{"formula": "copper mercury iodide", "sg": "P-42m", "xc": "HSE", "calculated energy gap between occupied and unoccupied states [eV]": 1.414}
{"formula": "copper(I) oxide", "sg": "Pn-3m", "case": "Ge at the Cu position, 12.5% Ge-doped", "xc": "MS2", "calculated energy gap between occupied and unoccupied states [eV]": 0.000}
{"formula": "Ba2BiTaO6", "sg": "C2/m", "case": "vanadium at the Bi position, substitution level 1/4", "xc": "r²SCAN+D3(BJ)", "calculated energy gap between occupied and unoccupied states [eV]": 0.746}
{"formula": "Pb6SnSe4Te3", "sg": "Cm", "case": "neutral Se-on-Pb antisite defect (site 4 of 6), 42-atom supercell", "xc": "AM05", "remark": "doubtful: the moment doesn't fit the electron count, so bands are partly filled on this k-mesh", "calculated energy gap between occupied and unoccupied states [eV]": 0.000}
{"formula": "Mg2C3", "sg": "Pnnm", "case": "Re substituting for Mg, 12.5% Re", "xc": "r²SCAN+D3(BJ)", "remark": "doubtful: the moment doesn't fit the electron count, so bands are partly filled on this k-mesh", "calculated energy gap between occupied and unoccupied states [eV]": 0.000}
{"formula": "BaRhSbO6", "sg": "P312", "xc": "SOGGA", "calculated energy gap between occupied and unoccupied states [eV]": 0.015}
{"formula": "NaBa3BiO6", "sg": "R-3c", "case": "F substituting for O, 1 in 24", "xc": "HISS", "calculated energy gap between occupied and unoccupied states [eV]": 1.725, "net spin magnetization integrated over the cell [μB]": 1, "highest spin magnetic moment among all atomic sites [μB]": 0.181}
{"formula": "MgHgSn2As4", "sg": "I-4", "case": "Bi at the Sn position (site 1 of 2), substitution level 1/8", "xc": "revTPSS", "calculated energy gap between occupied and unoccupied states [eV]": 0.000}
{"formula": "Ga4AsSb3", "sg": "P-4m2", "case": "neutral As interstitial, 32-atom cell", "xc": "DFT-LDA", "calculated energy gap between occupied and unoccupied states [eV]": 0.000}
{"formula": "ZnSb2Te", "sg": "R3m", "case": "neutral Zn-on-Te antisite, 28-atom cell", "xc": "vdW-DF2", "calculated energy gap between occupied and unoccupied states [eV]": 0.000}
{"formula": "Ca2Al2O5", "sg": "Ima2", "case": "C substituting for Al (4-fold site), 1 in 8", "xc": "GGA-PBEsol", "calculated energy gap between occupied and unoccupied states [eV]": 0.892}
{"formula": "copper indium sulfide", "sg": "R3m", "case": "neutral Cu-on-In antisite defect, 28-atom supercell", "xc": "DFT-LDA", "calculated energy gap between occupied and unoccupied states [eV]": 0.000}
{"formula": "RbSnBi", "sg": "P63mc", "case": "neutral Rb vacancy, 24-atom cell", "xc": "r²SCAN+D3(BJ)", "calculated energy gap between occupied and unoccupied states [eV]": 0.000}
{"formula": "LaYO2", "sg": "R-3m", "case": "Sc substituting for Y, 1 in 7", "xc": "HSE", "calculated energy gap between occupied and unoccupied states [eV]": 0.000}
{"formula": "stannite Cu2HgSiTe4", "case": "Ru at the Hg position, substitution level 1/4", "xc": "HSE", "remark": "doubtful: the k-mesh, or the interpolation on it, may be too coarse", "calculated energy gap between occupied and unoccupied states [eV]": 0.000}
{"formula": "K2MnH6", "sg": "Fm-3m", "case": "Bi at the Mn position, substitution level 1/4", "xc": "DD-RSH-CAM", "calculated energy gap between occupied and unoccupied states [eV]": 1.760, "highest spin magnetic moment among all atomic sites [μB]": 3.062}